1. Ba2Mo3As3 in P-6m2: r²SCAN average net Bader charge per Ba atom 1.25 e, average net Bader charge per Mo atom 0.49 e, average net Bader charge per As atom -1.32 e
2. Ni8PtP2 in Cm: r²SCAN density of states at the Fermi level with spin-orbit coupling 0.80 per eV per atom, cohesive energy with SOC 4.64 eV atom⁻¹
3. NH4Sm(C2O4)(SO4)·H2O in P21/c: r2SCAN+rVV10 energy spacing of the two uppermost valence bands 0.00 eV
4. Mg2AgGa in P4/mmm: r²SCAN Re ε_r at 633 nm wavelength -26, dielectric loss factor ε″ at 633 nm wavelength 12
5. PrCoGe3 in I4mm: r²SCAN ε_2 at 0.5 eV excluding the intraband (Drude) term 35, ε_2 at 0.75 eV excluding the intraband (Drude) term 41, ε_2 at 1 eV excluding the intraband (Drude) term 22, ε_2 at 1.25 eV excluding the intraband (Drude) term 33, ε_2 at 1.5 eV excluding the intraband (Drude) term 40, ε_2 at 2 eV excluding the intraband (Drude) term 28
6. CePo2 in P4/nmm: r2SCAN+rVV10 (remark: One compound that might be among its lowest competing phases, Ce10Po19 (structure by analogy, space group P4_2/n, with 58 atoms in its primitive cell), went uncalculated, so the energy above the hull may be too low; One structure of this formula that might lie lower, CePo2 (structure by analogy, space group P4bm, with 24 atoms in its primitive cell), went uncalculated, so the energy above the hull may be too low) distance to the convex hull 0.0 meV atom⁻¹
7. K2PtAs2Se6 in P-3: r2SCAN+rVV10 Bader volume averaged over K sites 21.5 Å3, Bader volume averaged over Pt sites 17.6 Å3, Bader volume averaged over As sites 20.8 Å3, Bader volume averaged over Se sites 31.8 Å3
8. Ga2GeO4F2 in Pnma: r2SCAN + SOC spin splitting of the valence band 0.00 meV, valence-band spin-splitting constant 0.00 eV Å, CB spin splitting 0.00 meV, conduction band spin splitting parameter α_c 0.00 eV Å
9. Sr2BiGeS5 in Cmc21: r2SCAN+rVV10 S 3p orbital occupancy per atom 4.9, occupied S 3p band centre relative to E_F -3.86 eV
10. NaGa2UI8 in P2/m: r2SCAN+U I 5p orbital occupancy per atom 5.2, occupied I 5p band centre relative to E_F -2.27 eV
11. LaAcTh2Sb4 in P2/m: r2SCAN+rVV10 Sb 5s projected DOS at the Fermi level (states/eV per Sb atom) 0.004, Sb 5p projected DOS at the Fermi level (states/eV per Sb atom) 0.088
12. Ag2CdGaF8 in P2/m: r²SCAN average net Bader charge per Ag atom 1.08 e, average net Bader charge per Cd atom 1.52 e, average net Bader charge per Ga atom 2.20 e, average net Bader charge per F atom -0.73 e
13. Cs2Cu2CdBr6 in C2/m: r2SCAN+rVV10 shifted to the HSE06 gap refractive index in the long-wavelength limit 1.97, clamped-ion dielectric permittivity ε(∞) 3.89, refractive index at 589 nm 2.17, birefringence in the long-wavelength limit 0.085, birefringence Δn at 589 nm 0.206, absorption threshold for vertical transitions at α = 1 μm⁻¹ 2.00 eV
14. C6H17NO2P2 in P-1: r2SCAN+rVV10 hole effective mass at 4° from the b axis 14 m₀
15. RbUOsO6 in Imma: HSE06 theoretical minimum vertical gap between the valence and conduction bands 1.72 eV
16. As2SeS2 in P21/c: r2SCAN+rVV10 As 4s orbital occupancy per atom 1.8, occupied As 4s band centre relative to the VBM -10.37 eV, As 4p orbital occupancy per atom 2.8, Se 4p orbital occupancy per atom 4.3, occupied Se 4p band centre relative to the VBM -2.67 eV, S 3p orbital occupancy per atom 4.4